{"compound": "Ca3Ag2Al7", "space_group": "R-3m", "method": "r²SCAN", "slope of ω(P) for the highest-energy phonon [cm-1/GPa]": 10.4, "Grüneisen parameter γ_i of the highest-wavenumber mode": 1.97, "lowest mode Grüneisen constant from 50 cm-1 upwards": 0.62, "incompressibility [GPa]": 69}
{"compound": "Ag2NiO2", "space_group": "R-3m", "method": "r2SCAN+U", "remark": "In frozen waves, with the same functional and other k-points, the mode nearest to the one at 239 cm⁻¹ lies at 228, so that frequency is doubtful", "slope of ω(P) for the highest-energy phonon [cm-1/GPa]": 4.5, "Grüneisen parameter γ_i of the highest-wavenumber mode": 1.58, "lowest mode Grüneisen constant from 50 cm-1 upwards": 1.4, "incompressibility [GPa]": 149}
{"compound": "Bi₁₀Te₃", "space_group": "R-3m", "method": "r2SCAN+rVV10", "slope of ω(P) for the highest-energy phonon [cm-1/GPa]": 1.6, "Grüneisen parameter γ_i of the highest-wavenumber mode": 0.40, "lowest mode Grüneisen constant from 50 cm-1 upwards": -0.2, "incompressibility [GPa]": 32}
{"compound": "Ag₂HgSiSeS₃", "space_group": "Cm", "method": "r²SCAN", "slope of ω(P) for the highest-energy phonon [cm-1/GPa]": 11.4, "Grüneisen parameter γ_i of the highest-wavenumber mode": 1.19, "lowest mode Grüneisen constant from 50 cm-1 upwards": 0.4, "incompressibility [GPa]": 53}
{"compound": "InVO₄", "space_group": "Cmcm", "method": "r²SCAN", "slope of ω(P) for the highest-energy phonon [cm-1/GPa]": 1.6, "Grüneisen parameter γ_i of the highest-wavenumber mode": 0.14, "lowest mode Grüneisen constant from 50 cm-1 upwards": -1.1, "incompressibility [GPa]": 81, "experimental value": "bulk modulus 69 GPa (CrVO4-type)"}
{"compound": "SrNi₄O₈", "space_group": "R-3m", "method": "r2SCAN+U", "slope of ω(P) for the highest-energy phonon [cm-1/GPa]": 2.7, "Grüneisen parameter γ_i of the highest-wavenumber mode": 0.40, "lowest mode Grüneisen constant from 50 cm-1 upwards": -0.09, "incompressibility [GPa]": 97}
{"compound": "o-Zr₃N₄", "method": "r²SCAN", "slope of ω(P) for the highest-energy phonon [cm-1/GPa]": 5.4, "Grüneisen parameter γ_i of the highest-wavenumber mode": 1.36, "lowest mode Grüneisen constant from 50 cm-1 upwards": -1.5, "incompressibility [GPa]": 197, "experimental value": "Zr3N4 (cubic (c-Zr3N4), I-43d): bulk modulus 219 GPa"}
{"compound": "LaV(PO₄)₂", "space_group": "C2", "method": "r2SCAN+U", "slope of ω(P) for the highest-energy phonon [cm-1/GPa]": 3.3, "Grüneisen parameter γ_i of the highest-wavenumber mode": 0.24, "lowest mode Grüneisen constant from 50 cm-1 upwards": 0.12, "incompressibility [GPa]": 86}
{"compound": "LuNi2O4", "space_group": "Fd-3m", "method": "r2SCAN+U", "slope of ω(P) for the highest-energy phonon [cm-1/GPa]": 5.1, "Grüneisen parameter γ_i of the highest-wavenumber mode": 1.28, "lowest mode Grüneisen constant from 50 cm-1 upwards": -11.2, "incompressibility [GPa]": 171}
{"compound": "TmRh₃C", "space_group": "Pm-3m", "method": "r²SCAN", "slope of ω(P) for the highest-energy phonon [cm-1/GPa]": 7.3, "Grüneisen parameter γ_i of the highest-wavenumber mode": 4.70, "lowest mode Grüneisen constant from 50 cm-1 upwards": 0.9, "incompressibility [GPa]": 221}
{"compound": "L21 Pd₂ZrAl", "method": "r²SCAN", "slope of ω(P) for the highest-energy phonon [cm-1/GPa]": 3.2, "Grüneisen parameter γ_i of the highest-wavenumber mode": 2.11, "lowest mode Grüneisen constant from 50 cm-1 upwards": 2.11, "incompressibility [GPa]": 162}
{"compound": "Mg3Ta2Al18", "space_group": "Fd-3m", "method": "r²SCAN", "slope of ω(P) for the highest-energy phonon [cm-1/GPa]": 6.9, "Grüneisen parameter γ_i of the highest-wavenumber mode": 1.53, "lowest mode Grüneisen constant from 50 cm-1 upwards": 0.3, "incompressibility [GPa]": 93}